First-principles data

Q: What does rev-vdW-DF2 give for the transition state for diffusion of O into the Si/Ti-terminated Ti5Si3(0001) surface (2.1 O atoms/nm², between its most stable site on the surface and that up to 2.15 Å deep)?
A: The wavenumber ν̃ of the lower of two localised O modes across the path in a static lattice is 444 cm^-1 and the ν⊥(O) (higher of two modes perpendicular to the path, fixed host) is 681 cm^-1.

Task: estimate the r2SCAN result for an excess oxygen atom in a-Cu50Ta50 (in one cell, at the highest saddle of the easiest endless path, with nearby atoms Ta 2.00, Ta 2.01, Ta 2.04, Ta 2.13 Å away) (remark: a learned potential made the glass; no mode is imaginary here, as the unstable one also moves the host).
Answer: lowest of the three O vibrational frequencies with host atoms fixed 269 cm^-1, ν2 of O (fixed host, ν1 ≤ ν2 ≤ ν3) 493 cm^-1 and highest of the three normal-mode frequencies of oxygen in a rigid host 586 cm^-1

Task: estimate the rev-vdW-DF2 result for the barrier-top configuration for O diffusion into tetragonal MoSi2(112) (Si-terminated) (O overlayer of areal density 9.7 nm⁻² (8 atoms per cell), most weakly held atom between its optimal sites on the surface and no more than 2.15 Å beneath it, remainder left adsorbed) (remark: the layer reconstructs the surface, and other reconstructions may be lower).
Answer: wavenumber ν̃ of the lower of two localised O modes across the path in a static lattice 347 cm^-1 and ν⊥(O) (higher of two modes perpendicular to the path, fixed host) 729 cm^-1

Task: estimate the r2SCAN result for an excess oxygen atom in a-Ti35Si22N43 (in one cell, at the most stable site, with nearby atoms Si 1.63, Ti 2.02, Ti 2.14 Å away) (remark: a most stable site has a host atom moved to another place, and a lower one may have been missed; a learned potential made the glass).
Answer: lowest of the three O vibrational frequencies with host atoms fixed 266 cm^-1, ν2 of O (fixed host, ν1 ≤ ν2 ≤ ν3) 362 cm^-1 and highest of the three normal-mode frequencies of oxygen in a rigid host 814 cm^-1

Task: estimate the rev-vdW-DF2 result for atomic oxygen incorporated interstitially just below the (111)-oriented Pt surface (O coverage 10.6 atoms/nm² (5 per cell), most weakly bound atom at its most stable subsurface site within 2.15 Å of the surface, the rest staying adsorbed) (remark: the layer reconstructs the surface, and other reconstructions may be lower).
Answer: lowest of the three vibrational frequencies of O (host atoms fixed) 387 cm^-1, ν_mid(O) (middle of 3 modes, fixed host) 485 cm^-1 and highest of the three O normal-mode frequencies in a rigid host 555 cm^-1

Q: What does rev-vdW-DF2 give for the transition state of oxygen in-diffusion at the Co–Si-terminated CoSi2(110) surface (Γ_O = 9.9 nm⁻² (8 atoms per cell), only the most weakly bound adatom displaced, between the most stable site 0–2.15 Å deep and the most stable site 2.15–4.3 Å deep)?
A: The wavenumber ν̃ of the lower of two localised O modes across the path in a static lattice is 374 cm^-1 and the ν⊥(O) (higher of two modes perpendicular to the path, fixed host) is 669 cm^-1.

Task: estimate the r2SCAN result for an excess oxygen atom in a-Ru50Ti50 (most stable site in one supercell, with Ti atoms at 1.92, 1.98, 2.06 and 2.09 Å) (remark: a learned potential made the glass).
Answer: lowest of the three O vibrational frequencies with host atoms fixed 309 cm^-1, ν2 of O (fixed host, ν1 ≤ ν2 ≤ ν3) 401 cm^-1 and highest of the three normal-mode frequencies of oxygen in a rigid host 527 cm^-1

Task: estimate the rev-vdW-DF2 result for O adsorbed on Al-terminated RuAl(100) (O adlayer at 5.6 at./nm² (4 at./cell), energetically preferred site of the most weakly held atom, rest of the layer still on the surface).
Answer: lowest of the three vibrational frequencies of O (host atoms fixed) 193 cm^-1, ν_mid(O) (middle of 3 modes, fixed host) 457 cm^-1 and highest of the three O normal-mode frequencies in a rigid host 556 cm^-1

Q: What does r2SCAN give for an excess oxygen atom in a-WN (one structural model, energetically preferred site, distances to W: 1.96, 1.99, 2.02 Å) (remark: a most stable site has a host atom moved to another place, and a lower one may have been missed; a learned potential made the glass)?
A: The lowest of the three O vibrational frequencies with host atoms fixed is 330 cm^-1, the ν2 of O (fixed host, ν1 ≤ ν2 ≤ ν3) is 575 cm^-1 and the highest of the three normal-mode frequencies of oxygen in a rigid host is 720 cm^-1.